Simulation summary

* SnLaF7 (space group P2_1/c): r2SCAN shear modulus 24.8 GPa, modulus of elasticity 61.4 GPa, Poisson's ratio 0.24, calculated density 4.39 g/cc, modulus of hydrostatic compression 36.6 GPa, Ranganathan–Ostoja-Starzewski anisotropy index 3.4
* Fe2SbTe3 (space group Pm): r2SCAN magnetic moment per atom 0.00 μB per atom
* Pd3Rh2Ti3 (space group P-62m): r2SCAN reflection dip wavelength λ_dip 540 nm, reflectance at the dip minimum 50 %
* MnBaCs2Br6 (space group Fm-3m): r2SCAN+U+rVV10 E_hull 68 meV atom⁻¹, calculated density 4.07 g/cc
* Cu2Bi2CeO4S2 (space group I4/mmm): r2SCAN Bi-site Vzz -12.2 ×10²¹ V/m², electric field gradient asymmetry η at the bismuth nucleus 0.04, Bi quadrupolar coupling magnitude 124 MHz, highest Bi NQR frequency 20.7 MHz, Cu-site Vzz 0.82 ×10²¹ V/m², electric field gradient asymmetry η at the copper nucleus 0.14
* AuPd3Sc4 (space group R-3m): r2SCAN imaginary part of the interband dielectric function at 0.5 eV 30, imaginary part of the interband dielectric function at 0.75 eV 9.1, imaginary part of the interband dielectric function at 1 eV 9.4, imaginary part of the interband dielectric function at 1.25 eV 9.1, imaginary part of the interband dielectric function at 1.5 eV 6.4, imaginary part of the interband dielectric function at 2 eV 4.6
* CuCo2As2O8 (space group P-1): r2SCAN+U E_form -1.36 eV per atom
* orthorhombic barium iodide (space group Pnma): r2SCAN shifted to the HSE06 gap+SOC photon energy hν at the 1 per micron onset of direct absorption 4.52 eV, computed absorption edge offset above Eg 0.65 eV, photon energy hν at the 10 per micron onset of direct absorption 5.00 eV, direct contribution to the absorption coefficient at 589 nm 0.00 per μm, ideal PCE at 0.5 μm absorber thickness (direct transitions only) 0.0 %
* Zr10GeBi6 (space group P-31m): r2SCAN Ge-site Vzz -2.52 ×10²¹ V/m², electric field gradient asymmetry η at the germanium nucleus 0.00, Ge quadrupolar coupling magnitude 11.9 MHz, highest Ge NQR frequency 1.99 MHz, Bi-site Vzz -18.6 ×10²¹ V/m², electric field gradient asymmetry η at the bismuth nucleus 1
* Li4DyTm3S8 (space group R-3m): r2SCAN E_hull 1 meV atom⁻¹, calculated density 4.98 g/cc
* PuLaRbCl6 (space group P-31c): r2SCAN+U ⟨q_Bader⟩(Rb) 0.89 e, ⟨q_Bader⟩(La) 2.09 e, ⟨q_Bader⟩(Pu) 1.64 e, ⟨q_Bader⟩(Cl) -0.77 e
* Ba3La2UN6 (space group C2/m): r2SCAN+SOC valence-band spin splitting 0.00 meV, spin-splitting coefficient αVB 0.00 eV Å, SOC-induced conduction-band spin splitting 0.00 meV, spin-splitting parameter α of the conduction band 0.00 eV Å